rev-vdW-DF2 run on cubic AgW (Pm-3m), at a pressure of 2 GPa (remark: without LO-TO splitting) finished: highest zone-center phonon = 165 cm⁻¹